Simulation summary

[r²SCAN] KNaC2 (Pmmn): calculated band gap = 4.39 eV